Simulation summary

Compound & Functional & As-C distance (centre to ligand) [Å] & As-N distance (centre to ligand) [Å] & Intrinsic atomic orbital charge on the central As [e] & Bader charge on the central As [e] \\
\hline
gaseous AsMe2(NCO) & PBE0-D3(BJ) & 1.952 & 1.867 & 0.76 & 1.17 \\